crystal	symmetry	theory	remark	ΔH_mix relative to Bi2Sb2Se3Te3 (Cm) and Bi2As2Se3Te3 (Cm) [meV/atom]
monoclinic Bi2SbAsSe3Te3	No. 6	PBE+D3	doubtful: it includes the strain energy of another functional's geometry	2.744